[HSE06+D3(BJ)//r²SCAN+rVV10] Sn/1T-PtS2 monolayer (single adatom) (remark: the same calculation in r2SCAN+rVV10 missed its lab check on metal adatoms; the program warned about an electronic state): adatom adsorption energy, E_ads = E(slab+atom) − E(slab) − E(atom) = -1.738 eV
[HSE06 hybrid DFT] beta-Ga2O3, Al(Ga)–Zn(Ga) complex, charge +1, spin 1, on the Ga site with 4 O at a mean 1.84 Å and the Ga site with 6 O at a mean 2.00 Å, about C1 symmetry, nucleus: Ga with 4 O at 1.82 to 1.92 Å, 1.92 Å from the atom with the most spin (remark: the isotropic part lacks core polarization): smallest-magnitude principal value of the ⁶⁹Ga hyperfine tensor = -30.5 MHz, intermediate-magnitude principal value of the ⁶⁹Ga hyperfine tensor = -31.4 MHz, largest-magnitude principal value of the ⁶⁹Ga hyperfine tensor = -32.4 MHz
[r2SCAN meta-GGA] tetragonal NbAl3 in I4/mmm, diffusion of interstitial S, transition state (highest barrier) for (001) in-plane diffusion, S surrounded by 4 Al and 2 Nb, host Al off its lattice positions: lower local-mode energy ħω_⊥ of sulfur transverse to the path (frozen host) = 39 meV, higher vibrational energy ħω of S perpendicular to the migration path (host atoms fixed) = 65 meV
[r²SCAN ΔSCF on r²SCAN+rVV10 geometries] clean Co(0001), C atom (in C5MoO5; bonded to O and Mo, and to 2 Co of the surface) of the adsorbed product of the step Mo(CO)6 → Mo(CO)5* + CO*, surface concentration Γ = 1.19 nm⁻² (remark: not checked against measurements; the product may have lower forms): C 1s core-level shift (work function of the adsorbate-free surface added) with respect to C bound to O and Mo in gaseous molybdenum hexacarbonyl = -2.88 eV, initial-state part of the C 1s shift (relative to C bonded to O and Mo in gaseous hexacarbonylmolybdenum, after adding the adsorbate-free surface's work function) = 0.25 eV, final-state (screening) part of the C 1s shift (relative to C bonded to O and Mo in gaseous hexacarbonylmolybdenum, after adding the adsorbate-free surface's work function) = -3.13 eV